Relaxed structures from a DFT study of these cases:
- H2 adsorbed on amorphous MoO3 with 4.1 OH per nm² (a model of molybdenum's native oxide), carrying the product of O-H* + Ru(C6H6)(chd) → O-Ru(C6H6)(chd·H)*
- the reaction Ru(C6H6)(chd·H)* + H2 → Ru(chd·H)(H2)* + C6H6 on amorphous MoO3 with 4.1 OH per nm² (a model of molybdenum's native oxide), carrying the product of O-H* + Ru(C6H6)(chd) → O-Ru(C6H6)(chd·H)*
- the reaction Ru(C6H6)(chd·H)* + H2 → RuH(C6H6)* + chd·H2 on amorphous MoO3 with 4.1 OH per nm² (a model of molybdenum's native oxide), carrying the product of O-H* + Ru(C6H6)(chd) → O-Ru(C6H6)(chd·H)*

They can include metastable forms and reference structures, such as a clean host or a free molecule. Learned potentials proposed many of the starting structures, and made any amorphous part.

A slab (C6H12Mo24O75Ru), relaxed in r2SCAN+rVV10 with the first 43 atoms held:
118
Lattice="13 0 0 -6.5 11.2583 0 0 0 32.5" pbc="T T F"
O -2.15 4.494 6
O -0.95 9.185 7.229
O 8.567 1.091 7.396
Mo -2.117 4.834 7.626
O -1.539 6.527 7.747
O 6.435 5.624 7.984
O 9.152 5.327 8.115
O -0.499 4.086 8.322
O 10.257 3.019 8.43
O 5.812 8.746 8.506
O 2.169 2.164 8.592
O 3.189 4.625 8.637
Mo -1.074 8.255 8.609
O 0.763 7.199 8.722
Mo 8.962 1.84 8.828
O 2.924 8.847 8.979
O 7.749 3.328 9.081
Mo 7.602 5.463 9.164
O -2.623 8.65 9.317
O 4.824 2.537 9.488
Mo 2.947 3.269 9.6
O 0.022 9.267 9.84
O 9.829 0.616 9.915
O -0.38 1.605 9.937
O 7.693 7.056 9.885
Mo 1.635 8.255 9.87
Mo -0.29 3.282 9.985
O -5.095 9.765 10.029
O 7.378 1.193 10.089
Mo 6.277 8.704 10.109
O -2.503 11.09 10.23
Mo 6.331 2.698 10.397
O 1.331 3.843 10.587
O 6.424 4.612 10.554
O -1.199 6.78 10.633
O 5.244 7.024 10.683
O 5.21 9.742 10.908
Mo -3.538 9.984 10.949
O 9.081 5.018 10.977
O -1.529 3.874 11.064
O 2.178 7.141 11.236
O 3.85 4.557 11.278
O 2.118 9.838 11.312
O 3.046 2.055 11.439
Mo 9.023 0.25 11.62
O 9.08 2.451 11.701
Mo 4.913 5.757 11.884
O -2.71 8.591 11.974
O 5.973 2.444 12.056
Mo 9.675 4.039 12.277
Mo -1.508 7.231 12.257
O 7.138 8.28 12.337
O -4.084 10.914 12.343
O 10.326 0.195 12.655
O 7.537 0.512 12.849
O 0.159 7.717 12.776
O -2.141 5.748 12.942
O 0.883 2.135 13.026
Mo 2.765 1.715 13.125
O 6.123 5.119 13.104
O 3.914 6.65 13.074
Mo 1.941 7.005 13.213
O 11.087 3.082 13.526
O 4.571 0.714 13.604
O 8.607 4.388 13.61
O 1.464 5.495 13.785
O 3.398 3.088 13.86
Mo 6.288 1.165 13.987
Mo 7.068 8.385 14.072
Mo -0.518 2.251 14.244
O -1.878 8.047 14.428
O 2.172 8.072 14.526
O 6.572 2.853 14.632
O 5.629 9.211 14.603
O 12.012 0.662 14.775
O 7.208 6.709 14.819
O -4.529 9.184 14.754
O 2.143 0.799 14.877
Mo 6.76 4.743 14.899
H -2.248 10.774 14.916
H 2.821 9.504 15.027
O 6.575 0.235 15.35
O 3.201 10.365 15.333
O -0.039 3.147 15.62
O 5.352 4.95 15.758
H 8.517 6.877 15.757
O -2.474 10.413 15.801
H -0.955 4.552 15.982
Mo -2.481 8.416 15.998
O 8.031 4.614 16.239
O -1.625 5.256 16.155
Mo 4.801 10.459 16.242
O -3.651 6.899 16.298
Mo -4.404 11.092 16.392
O -6.114 10.726 16.621
Mo 9.79 4.799 17.024
O -1.231 8.111 17.059
O 4.84 9.09 17.226
O 10.931 0.52 17.318
O 10.176 3.122 17.334
O -3.859 9.344 17.363
O 2.464 0.932 17.612
H -4.582 8.795 17.686
H 0.94 2.737 18.433
O 9.752 5.441 18.582
Ru 10.942 1.911 18.744
H 9.433 1.44 18.97
H 0.481 0.399 19.123
C 0.149 2.528 19.139
H -0.676 4.528 19.129
C -0.111 1.201 19.543
C -0.759 3.53 19.544
C 11.839 0.889 20.447
C -1.815 3.263 20.457
H 10.503 4.052 20.739
H 5.147 11.121 20.726
C 10.986 1.932 20.899
H 10.143 1.698 21.534

A slab (C12H22Mo24O75Ru), relaxed in r2SCAN+rVV10 with the first 43 atoms held:
134
Lattice="13 0 0 -6.5 11.2583 0 0 0 32.5" pbc="T T F"
O -2.151 4.494 6
O -0.95 9.185 7.229
O 8.567 1.091 7.396
Mo -2.117 4.834 7.626
O -1.539 6.527 7.747
O 6.435 5.624 7.984
O 9.152 5.327 8.115
O -0.499 4.087 8.322
O 10.257 3.019 8.43
O 5.813 8.746 8.506
O 2.169 2.164 8.592
O 3.189 4.625 8.637
Mo -1.074 8.255 8.609
O 0.763 7.199 8.722
Mo 8.963 1.84 8.828
O 2.924 8.847 8.979
O 7.749 3.328 9.081
Mo 7.602 5.463 9.164
O -2.623 8.65 9.317
O 4.824 2.537 9.488
Mo 2.947 3.269 9.6
O 0.022 9.267 9.84
O 9.829 0.616 9.915
O -0.38 1.605 9.937
O 7.693 7.056 9.885
Mo 1.635 8.255 9.87
Mo -0.291 3.282 9.985
O -5.095 9.765 10.029
O 7.378 1.193 10.089
Mo 6.277 8.704 10.109
O -2.503 11.09 10.23
Mo 6.331 2.698 10.397
O 1.331 3.843 10.587
O 6.424 4.612 10.554
O -1.199 6.78 10.633
O 5.244 7.024 10.683
O 5.21 9.742 10.908
Mo -3.538 9.984 10.949
O 9.081 5.018 10.977
O -1.529 3.874 11.064
O 2.178 7.141 11.236
O 3.85 4.557 11.278
O 2.118 9.838 11.312
O 3.04 2.053 11.441
Mo 9.045 0.244 11.628
O 9.109 2.451 11.695
Mo 4.897 5.769 11.894
O -2.713 8.584 11.982
O 5.969 2.435 12.054
Mo 9.678 4.044 12.276
Mo -1.505 7.228 12.257
O -4.093 10.899 12.346
O 7.112 8.313 12.411
O 10.34 0.18 12.681
O 7.572 0.534 12.83
O 0.154 7.759 12.753
O -2.12 5.729 12.94
O 0.865 2.026 13.049
Mo 2.788 1.701 13.123
O 6.098 5.142 13.089
O 3.903 6.689 13.088
Mo 1.968 7.123 13.222
O 11.09 3.045 13.538
O 4.537 0.738 13.581
O 8.599 4.386 13.606
O 3.321 3.107 13.873
O 1.477 5.678 13.932
Mo 6.288 1.161 13.959
Mo 7.08 8.398 14.145
Mo -0.512 2.24 14.264
O -1.862 7.975 14.441
O 2.216 8.314 14.426
O 6.581 2.777 14.649
O 5.679 9.269 14.747
O -4.486 9.169 14.81
O 2.19 0.76 14.92
Mo 6.755 4.758 14.897
O 7.207 6.728 14.883
H -2.17 10.679 14.907
O 12.027 0.705 14.957
H 2.901 9.602 15.119
O 6.538 0.137 15.273
O 0.027 3.239 15.552
O 3.309 10.394 15.566
O 5.388 4.884 15.832
H 8.526 6.843 15.835
O -2.397 10.332 15.795
H -0.977 4.535 15.91
Mo -2.433 8.328 16.024
O -1.651 5.208 16.178
O 8.115 4.513 16.274
O -3.624 6.848 16.348
Mo 4.934 10.454 16.41
Mo -4.288 11.037 16.402
O -6.005 10.714 16.738
Mo 9.775 4.684 17.037
H 8.728 0.761 17.124
O -1.16 8.032 17.067
H 6.725 2.083 17.165
O 10.227 2.991 17.326
O 4.949 9.056 17.36
O -3.765 9.286 17.4
H 0.938 10.876 17.395
O 11.099 0.483 17.575
O 2.684 0.855 17.616
H 0.953 2.523 17.644
H -4.504 8.736 17.687
C 7.977 0.446 17.85
C 7.03 1.614 18.107
H 6.771 7.521 18.107
H -0.304 4.574 18.268
H 7.368 7.105 18.282
H 6.083 1.268 18.554
C 0.393 2.548 18.567
O 9.663 5.313 18.611
Ru 11.263 2.045 18.816
C -0.316 3.716 18.932
H 2.898 10.455 18.906
H 0.727 0.464 19.026
C 7.605 2.638 19.009
H 7.129 3.612 19.063
C 2.173 11.243 19.121
C 0.272 1.383 19.369
C 8.686 2.383 19.828
H 1.439 10.794 19.81
C 9.309 1.115 19.869
C -1.124 3.742 20.094
H -1.725 4.614 20.311
C -0.536 1.38 20.522
H 9.019 3.17 20.496
H 9.819 0.841 20.787
C -1.251 2.564 20.863
H 12.322 0.469 21.087
H 11.054 2.546 21.694

A slab (C12H22Mo24O75Ru), relaxed in r2SCAN+rVV10 with the first 43 atoms held:
134
Lattice="13 0 0 -6.5 11.2583 0 0 0 32.5" pbc="T T F"
O -2.151 4.494 6
O -0.95 9.185 7.229
O 8.567 1.091 7.396
Mo -2.117 4.834 7.626
O -1.539 6.527 7.747
O 6.435 5.624 7.984
O 9.152 5.327 8.115
O -0.499 4.087 8.322
O 10.257 3.019 8.43
O 5.813 8.746 8.506
O 2.169 2.164 8.592
O 3.189 4.625 8.637
Mo -1.074 8.255 8.609
O 0.763 7.199 8.722
Mo 8.963 1.84 8.828
O 2.924 8.847 8.979
O 7.749 3.328 9.081
Mo 7.602 5.463 9.164
O -2.623 8.65 9.317
O 4.824 2.537 9.488
Mo 2.947 3.269 9.6
O 0.022 9.267 9.84
O 9.829 0.616 9.915
O -0.38 1.605 9.937
O 7.693 7.056 9.885
Mo 1.635 8.255 9.87
Mo -0.291 3.282 9.985
O -5.095 9.765 10.029
O 7.378 1.193 10.089
Mo 6.277 8.704 10.109
O -2.503 11.09 10.23
Mo 6.331 2.698 10.397
O 1.331 3.843 10.587
O 6.424 4.612 10.554
O -1.199 6.78 10.633
O 5.244 7.024 10.683
O 5.21 9.742 10.908
Mo -3.538 9.984 10.949
O 9.081 5.018 10.977
O -1.529 3.874 11.064
O 2.178 7.141 11.236
O 3.85 4.557 11.278
O 2.118 9.838 11.312
O 3.041 2.059 11.446
Mo 9.02 0.25 11.618
O 9.085 2.453 11.698
Mo 4.914 5.755 11.886
O -2.706 8.594 11.976
O 5.974 2.442 12.056
Mo 9.679 4.039 12.273
Mo -1.506 7.234 12.257
O 7.179 8.271 12.314
O -4.085 10.918 12.34
O 10.325 0.196 12.649
O 0.163 7.711 12.772
O 7.54 0.514 12.852
O -2.145 5.755 12.947
Mo 2.77 1.728 13.136
O 0.889 2.17 13.05
O 6.119 5.127 13.108
O 3.906 6.646 13.078
Mo 1.938 6.979 13.212
O 11.088 3.085 13.532
O 4.567 0.725 13.613
O 8.605 4.387 13.603
O 1.447 5.46 13.751
O 3.41 3.102 13.862
Mo 6.291 1.169 13.99
Mo 7.098 8.38 14.046
Mo -0.526 2.244 14.254
O -1.856 8.081 14.428
O 5.634 9.195 14.548
O 6.587 2.843 14.635
O 2.142 8.021 14.551
O 12.01 0.633 14.715
O -4.512 9.193 14.73
O 7.249 6.715 14.808
O 2.134 0.814 14.882
Mo 6.795 4.747 14.898
H -2.261 10.819 14.917
H 2.765 9.467 14.994
O 3.165 10.326 15.282
O 6.57 0.228 15.352
O -0.103 3.09 15.684
H 8.542 6.904 15.74
O 5.405 4.954 15.786
O -2.482 10.45 15.802
H -0.974 4.62 15.984
Mo -2.46 8.458 15.995
Mo 4.793 10.386 16.145
O 8.091 4.599 16.231
O -1.605 5.346 16.183
O -3.63 6.936 16.289
Mo -4.424 11.102 16.397
O -6.126 10.692 16.589
Mo 9.796 4.885 17.053
O -1.205 8.181 17.059
O 4.812 9.027 17.146
O 10.972 0.47 17.231
O 10.32 3.239 17.414
O -3.85 9.363 17.359
O 2.412 0.945 17.621
H -4.559 8.81 17.705
H 0.838 10.898 17.716
H 8.181 1.871 17.973
H -0.495 4.336 18.216
Ru 11.366 1.949 18.438
C 1.626 11.085 18.438
H 1.746 3.335 18.48
H 2.314 9.079 18.522
C 8.587 1.078 18.595
O 9.644 5.548 18.597
H -0.392 0.893 18.934
C -0.311 3.677 19.058
C 2.135 9.913 19.208
C 1.018 3.227 19.274
H 4.262 10.181 19.336
H 12.079 0.965 19.625
C 9.612 1.438 19.583
H 1.334 9.564 19.876
H 9.406 2.412 20.03
H -2.195 4.114 20.04
C 3.399 10.23 20.006
C -1.265 3.562 20.101
C 1.374 2.676 20.481
C 9.814 0.36 20.633
H 2.389 2.332 20.635
H 3.558 9.472 20.777
H 8.944 0.394 21.307
H 10.688 0.57 21.253
C -0.856 3.022 21.345
C 0.434 2.581 21.527
H -1.566 2.986 22.163
H 0.735 2.171 22.483

A slab (C12H22Mo24O75Ru), relaxed in r2SCAN+rVV10 with the first 43 atoms held:
134
Lattice="13 0 0 -6.5 11.2583 0 0 0 32.5" pbc="T T F"
O -2.151 4.494 6
O -0.95 9.185 7.229
O 8.567 1.091 7.396
Mo -2.117 4.834 7.626
O -1.539 6.527 7.747
O 6.435 5.624 7.984
O 9.152 5.327 8.115
O -0.499 4.087 8.322
O 10.257 3.019 8.43
O 5.813 8.746 8.506
O 2.169 2.164 8.592
O 3.189 4.625 8.637
Mo -1.074 8.255 8.609
O 0.763 7.199 8.722
Mo 8.963 1.84 8.828
O 2.924 8.847 8.979
O 7.749 3.328 9.081
Mo 7.602 5.463 9.164
O -2.623 8.65 9.317
O 4.824 2.537 9.488
Mo 2.947 3.269 9.6
O 0.022 9.267 9.84
O 9.829 0.616 9.915
O -0.38 1.605 9.937
O 7.693 7.056 9.885
Mo 1.635 8.255 9.87
Mo -0.291 3.282 9.985
O -5.095 9.765 10.029
O 7.378 1.193 10.089
Mo 6.277 8.704 10.109
O -2.503 11.09 10.23
Mo 6.331 2.698 10.397
O 1.331 3.843 10.587
O 6.424 4.612 10.554
O -1.199 6.78 10.633
O 5.244 7.024 10.683
O 5.21 9.742 10.908
Mo -3.538 9.984 10.949
O 9.081 5.018 10.977
O -1.529 3.874 11.064
O 2.178 7.141 11.236
O 3.85 4.557 11.278
O 2.118 9.838 11.312
O 3.044 2.059 11.451
Mo 9.024 0.249 11.622
O 9.096 2.455 11.702
Mo 4.906 5.761 11.889
O -2.703 8.594 11.981
O 5.973 2.436 12.054
Mo 9.681 4.044 12.275
Mo -1.503 7.235 12.256
O 7.204 8.278 12.319
O -4.084 10.913 12.342
O 10.33 0.19 12.654
O 0.164 7.726 12.764
O 7.556 0.524 12.852
O -2.14 5.752 12.947
Mo 2.787 1.728 13.14
O 0.887 2.131 13.065
O 6.111 5.144 13.096
O 3.895 6.658 13.086
Mo 1.942 6.998 13.213
O 11.098 3.079 13.539
O 4.555 0.742 13.629
O 8.607 4.39 13.607
O 1.437 5.487 13.76
O 3.384 3.122 13.863
Mo 6.3 1.169 13.999
Mo 7.128 8.386 14.05
Mo -0.523 2.233 14.263
O -1.845 8.069 14.441
O 2.132 8.056 14.548
O 6.599 2.815 14.647
O 5.662 9.214 14.554
O -4.48 9.194 14.737
O 11.997 0.633 14.76
O 7.262 6.735 14.824
O 2.146 0.814 14.908
Mo 6.788 4.764 14.896
H -2.238 10.82 14.935
H 2.757 9.433 15.028
O 6.571 0.191 15.342
O 3.206 10.275 15.324
O -0.085 3.098 15.68
O 5.411 4.941 15.807
H 8.554 6.906 15.773
O -2.463 10.445 15.817
H -0.979 4.617 15.932
Mo -2.439 8.45 16.008
O -1.612 5.338 16.148
Mo 4.837 10.337 16.154
O 8.127 4.59 16.26
O -3.615 6.933 16.318
Mo -4.399 11.093 16.407
O -6.102 10.665 16.6
Mo 9.799 4.861 17.03
O -1.178 8.174 17.068
O 4.87 8.968 17.139
O 11.01 0.407 17.281
O 10.331 3.191 17.348
O -3.827 9.351 17.374
O 2.435 0.925 17.644
H 0.832 10.948 17.626
H -4.541 8.793 17.7
H 8.182 1.918 17.889
H -0.515 4.321 18.171
H 1.72 3.28 18.325
Ru 11.355 1.93 18.412
C 1.607 11.133 18.363
C 8.569 1.127 18.524
H 2.294 9.13 18.468
O 9.683 5.487 18.596
H -0.397 0.913 19.018
C -0.298 3.661 19.003
C 2.089 9.963 19.149
C 1.031 3.186 19.153
H 4.211 10.206 19.367
C 9.565 1.482 19.54
H 11.983 0.889 19.619
H 1.26 9.611 19.78
H 9.375 2.471 19.961
C 3.321 10.275 19.998
C -1.204 3.543 20.087
H -2.144 4.083 20.055
C 1.436 2.634 20.346
H 2.452 2.272 20.447
C 9.727 0.414 20.605
H 3.437 9.527 20.785
H 8.838 0.465 21.251
H 10.584 0.626 21.251
C -0.746 3.005 21.313
C 0.549 2.556 21.436
H -1.419 2.976 22.161
H 0.893 2.15 22.379

A slab (C12H20Mo24O75Ru), relaxed in r2SCAN+rVV10 with the first 43 atoms held:
132
Lattice="13 0 0 -6.5 11.2583 0 0 0 32.5" pbc="T T F"
O -2.151 4.494 6
O -0.95 9.185 7.229
O 8.567 1.091 7.396
Mo -2.117 4.834 7.626
O -1.539 6.527 7.747
O 6.435 5.624 7.984
O 9.152 5.327 8.115
O -0.499 4.087 8.322
O 10.257 3.019 8.43
O 5.813 8.746 8.506
O 2.169 2.164 8.592
O 3.189 4.625 8.637
Mo -1.074 8.255 8.609
O 0.763 7.199 8.722
Mo 8.963 1.84 8.828
O 2.924 8.847 8.979
O 7.749 3.328 9.081
Mo 7.602 5.463 9.164
O -2.623 8.65 9.317
O 4.824 2.537 9.488
Mo 2.947 3.269 9.6
O 0.022 9.267 9.84
O 9.829 0.616 9.915
O -0.38 1.605 9.937
O 7.693 7.056 9.885
Mo 1.635 8.255 9.87
Mo -0.291 3.282 9.985
O -5.095 9.765 10.029
O 7.378 1.193 10.089
Mo 6.277 8.704 10.109
O -2.503 11.09 10.23
Mo 6.331 2.698 10.397
O 1.331 3.843 10.587
O 6.424 4.612 10.554
O -1.199 6.78 10.633
O 5.244 7.024 10.683
O 5.21 9.742 10.908
Mo -3.538 9.984 10.949
O 9.081 5.018 10.977
O -1.529 3.874 11.064
O 2.178 7.141 11.236
O 3.85 4.557 11.278
O 2.118 9.838 11.312
O 3.038 2.053 11.432
Mo 9.039 0.245 11.626
O 9.093 2.448 11.7
Mo 4.908 5.761 11.889
O -2.714 8.585 11.978
O 5.967 2.443 12.055
Mo 9.673 4.041 12.279
Mo -1.509 7.226 12.259
O -4.096 10.904 12.342
O 7.082 8.298 12.399
O 10.33 0.181 12.68
O 7.552 0.521 12.829
O 0.153 7.743 12.767
O -2.125 5.728 12.935
O 0.87 2.072 13.039
Mo 2.771 1.704 13.116
O 6.107 5.112 13.108
O 3.919 6.675 13.076
Mo 1.965 7.107 13.22
O 11.08 3.056 13.53
O 4.551 0.715 13.555
O 8.6 4.386 13.611
Mo 6.274 1.164 13.946
O 3.364 3.09 13.859
O 1.497 5.65 13.923
Mo 7.042 8.39 14.136
Mo -0.517 2.257 14.259
O -1.89 7.967 14.431
O 2.231 8.283 14.429
O 6.561 2.819 14.625
O 5.647 9.257 14.727
O -4.524 9.157 14.8
O 12.026 0.71 14.917
O 2.192 0.767 14.887
Mo 6.739 4.734 14.907
O 7.167 6.704 14.864
H -2.199 10.667 14.876
H 2.913 9.627 15.145
O 6.532 0.186 15.285
O 0.003 3.239 15.563
O 3.283 10.437 15.574
O 5.338 4.906 15.783
H 8.48 6.852 15.801
O -2.417 10.331 15.769
H -1.021 4.53 15.946
Mo -2.473 8.331 16.009
O -1.7 5.211 16.168
O 8.017 4.551 16.263
O -3.683 6.863 16.334
Mo 4.913 10.509 16.428
Mo -4.299 11.065 16.394
O -6.015 10.765 16.713
H 8.629 0.959 17.128
Mo 9.737 4.726 17.065
O -1.21 8.019 17.055
H 6.529 2.139 17.234
O 10.182 3.05 17.379
O 4.966 9.116 17.38
O -3.788 9.315 17.387
H 0.93 10.982 17.426
O 11.087 0.545 17.56
O 2.68 0.895 17.588
H -4.524 8.784 17.71
H 1.056 2.627 17.788
C 7.915 0.591 17.87
C 6.888 1.682 18.164
H -0.27 4.654 18.355
H 5.985 1.251 18.622
O 9.672 5.406 18.607
C 0.435 2.64 18.67
Ru 11.222 2.094 18.847
H 2.877 10.644 18.921
C -0.313 3.783 18.999
C 8.663 0.186 19.129
H 0.696 0.537 19.091
C 7.416 2.739 19.074
H 6.846 3.659 19.17
C 0.232 1.455 19.425
C 9.331 1.362 19.803
C 8.529 2.576 19.823
H 1.445 11.03 19.854
C -1.18 3.793 20.126
H -1.779 4.667 20.337
H 8.836 3.387 20.479
C -0.604 1.44 20.565
H 9.703 1.089 20.79
C -1.313 2.624 20.904
H 12.243 0.524 21.119
H 10.982 2.614 21.726

A slab (C12H20Mo24O75Ru), relaxed in r2SCAN+rVV10 with the first 43 atoms held:
132
Lattice="13 0 0 -6.5 11.2583 0 0 0 32.5" pbc="T T F"
O -2.151 4.494 6
O -0.95 9.185 7.229
O 8.567 1.091 7.396
Mo -2.117 4.834 7.626
O -1.539 6.527 7.747
O 6.435 5.624 7.984
O 9.152 5.327 8.115
O -0.499 4.087 8.322
O 10.257 3.019 8.43
O 5.813 8.746 8.506
O 2.169 2.164 8.592
O 3.189 4.625 8.637
Mo -1.074 8.255 8.609
O 0.763 7.199 8.722
Mo 8.963 1.84 8.828
O 2.924 8.847 8.979
O 7.749 3.328 9.081
Mo 7.602 5.463 9.164
O -2.623 8.65 9.317
O 4.824 2.537 9.488
Mo 2.947 3.269 9.6
O 0.022 9.267 9.84
O 9.829 0.616 9.915
O -0.38 1.605 9.937
O 7.693 7.056 9.885
Mo 1.635 8.255 9.87
Mo -0.291 3.282 9.985
O -5.095 9.765 10.029
O 7.378 1.193 10.089
Mo 6.277 8.704 10.109
O -2.503 11.09 10.23
Mo 6.331 2.698 10.397
O 1.331 3.843 10.587
O 6.424 4.612 10.554
O -1.199 6.78 10.633
O 5.244 7.024 10.683
O 5.21 9.742 10.908
Mo -3.538 9.984 10.949
O 9.081 5.018 10.977
O -1.529 3.874 11.064
O 2.178 7.141 11.236
O 3.85 4.557 11.278
O 2.118 9.838 11.312
O 3.042 2.056 11.44
Mo 9.044 0.245 11.627
O 9.105 2.451 11.695
Mo 4.898 5.769 11.894
O -2.711 8.585 11.985
O 5.969 2.435 12.053
Mo 9.676 4.043 12.276
Mo -1.505 7.227 12.257
O -4.093 10.899 12.345
O 7.118 8.315 12.413
O 10.337 0.182 12.682
O 7.569 0.533 12.829
O 0.151 7.757 12.758
O -2.12 5.726 12.939
Mo 2.789 1.702 13.122
O 0.865 2.027 13.053
O 6.099 5.142 13.088
O 3.903 6.688 13.089
Mo 1.968 7.12 13.222
O 11.087 3.043 13.535
O 4.537 0.738 13.579
O 8.598 4.385 13.606
O 3.323 3.111 13.864
O 1.477 5.671 13.927
Mo 6.287 1.159 13.959
Mo 7.084 8.398 14.147
Mo -0.515 2.242 14.264
O 2.215 8.306 14.431
O -1.874 7.961 14.451
O 6.582 2.776 14.648
O 5.685 9.274 14.745
O -4.483 9.166 14.819
O 2.197 0.764 14.919
Mo 6.752 4.756 14.897
O 7.205 6.728 14.884
H -2.166 10.671 14.911
O 12.024 0.708 14.96
H 2.906 9.587 15.131
O 6.537 0.135 15.273
O 0.02 3.245 15.551
O 3.314 10.377 15.579
O 5.382 4.882 15.826
H 8.516 6.843 15.845
O -2.395 10.329 15.799
H -0.991 4.543 15.904
Mo -2.442 8.324 16.032
O -1.667 5.212 16.175
O 8.108 4.51 16.278
O -3.645 6.856 16.377
Mo 4.943 10.451 16.416
Mo -4.28 11.047 16.404
O -5.998 10.729 16.738
Mo 9.767 4.679 17.044
H 8.73 0.751 17.125
O -1.17 8.028 17.075
H 6.728 2.073 17.166
O 10.225 2.986 17.325
O 4.983 9.055 17.365
O -3.765 9.298 17.414
H 0.941 10.866 17.396
O 11.101 0.479 17.58
O 2.693 0.87 17.613
H 0.948 2.532 17.641
H -4.506 8.753 17.699
C 7.979 0.436 17.851
C 7.032 1.605 18.108
H -0.315 4.577 18.271
H 6.085 1.258 18.555
C 0.39 2.553 18.565
O 9.663 5.3 18.619
Ru 11.262 2.043 18.818
C -0.322 3.719 18.933
H 2.901 10.446 18.907
H 0.732 0.47 19.021
C 7.607 2.628 19.01
H 7.131 3.602 19.064
C 2.176 11.233 19.122
C 0.275 1.387 19.366
C 8.689 2.373 19.83
H 1.442 10.784 19.811
C 9.312 1.106 19.871
C -1.128 3.74 20.097
H -1.731 4.61 20.317
C -0.532 1.38 20.52
H 9.02 3.16 20.499
H 9.823 0.832 20.788
C -1.25 2.561 20.864
H 12.33 0.468 21.085
H 11.056 2.54 21.696

A slab (C6H16Mo24O75Ru), relaxed in r2SCAN+rVV10 with the first 43 atoms held:
122
Lattice="13 0 0 -6.5 11.2583 0 0 0 32.5" pbc="T T F"
O -2.151 4.494 6
O -0.95 9.185 7.229
O 8.567 1.091 7.396
Mo -2.117 4.834 7.626
O -1.539 6.527 7.747
O 6.435 5.624 7.984
O 9.152 5.327 8.115
O -0.499 4.087 8.322
O 10.257 3.019 8.43
O 5.813 8.746 8.506
O 2.169 2.164 8.592
O 3.189 4.625 8.637
Mo -1.074 8.255 8.609
O 0.763 7.199 8.722
Mo 8.963 1.84 8.828
O 2.924 8.847 8.979
O 7.749 3.328 9.081
Mo 7.602 5.463 9.164
O -2.623 8.65 9.317
O 4.824 2.537 9.488
Mo 2.947 3.269 9.6
O 0.022 9.267 9.84
O 9.829 0.616 9.915
O -0.38 1.605 9.937
O 7.693 7.056 9.885
Mo 1.635 8.255 9.87
Mo -0.291 3.282 9.985
O -5.095 9.765 10.029
O 7.378 1.193 10.089
Mo 6.277 8.704 10.109
O -2.503 11.09 10.23
Mo 6.331 2.698 10.397
O 1.331 3.843 10.587
O 6.424 4.612 10.554
O -1.199 6.78 10.633
O 5.244 7.024 10.683
O 5.21 9.742 10.908
Mo -3.538 9.984 10.949
O 9.081 5.018 10.977
O -1.529 3.874 11.064
O 2.178 7.141 11.236
O 3.85 4.557 11.278
O 2.118 9.838 11.312
O 3.044 2.05 11.45
Mo 9.024 0.25 11.623
O 9.052 2.45 11.703
Mo 4.912 5.76 11.882
O -2.713 8.589 11.983
O 5.97 2.443 12.054
Mo 9.676 4.03 12.274
Mo -1.512 7.228 12.258
O -4.085 10.898 12.348
O 7.074 8.269 12.41
O 10.321 0.197 12.668
O 7.532 0.495 12.846
O 0.148 7.737 12.789
O -2.129 5.737 12.931
O 0.873 2.044 13.034
Mo 2.764 1.69 13.134
O 6.138 5.119 13.097
O 3.921 6.656 13.071
Mo 1.947 7.065 13.216
O 11.146 3.073 13.385
O 4.578 0.705 13.589
O 8.649 4.4 13.641
O 3.363 3.072 13.88
O 1.485 5.581 13.862
Mo 6.287 1.155 13.982
Mo -0.527 2.263 14.235
Mo 7.037 8.368 14.15
O -1.934 7.952 14.472
O 2.224 8.185 14.473
O 6.577 2.847 14.609
O 5.643 9.238 14.728
O -4.533 9.134 14.809
O 2.196 0.743 14.896
O 12.026 0.71 14.885
Mo 6.719 4.74 14.894
O 7.145 6.687 14.897
H -2.225 10.642 14.932
H 2.924 9.561 15.086
O 6.575 0.238 15.356
O 3.283 10.41 15.443
O 0.055 3.263 15.496
H -0.831 4.678 15.735
O 5.298 4.887 15.745
O -2.447 10.314 15.825
O 10.173 2.853 15.887
O -1.582 5.284 15.963
H 8.486 6.8 16.05
Mo -2.488 8.308 16.063
O 7.989 4.577 16.233
Mo 4.865 10.542 16.386
Mo -4.35 11.064 16.424
O -3.625 6.761 16.465
Mo 9.885 4.461 16.595
O -6.08 10.775 16.696
O -1.189 8.048 17.072
H 2.113 11.122 17.339
O 10.877 0.601 17.445
O 4.888 9.183 17.384
O -3.841 9.292 17.393
O 2.592 0.905 17.608
H 7.507 2.334 17.742
H -0.863 2.867 17.683
H -4.557 8.797 17.806
Ru 10.328 2.462 17.973
H 7.085 0.017 18.134
C 8.147 0.263 18.239
C 8.253 1.769 18.296
O 10.02 4.471 18.378
H -0.945 2.721 18.484
H 2.319 9.8 19.365
C 8.795 2.373 19.459
C 2.18 10.871 19.522
H 4.353 11.092 19.586
H 8.531 3.388 19.731
C 9.92 1.746 20.043
C 9.968 0.23 20.087
H 1.406 10.984 20.288
H 10.44 2.281 20.831
H 3.566 11.197 21.138
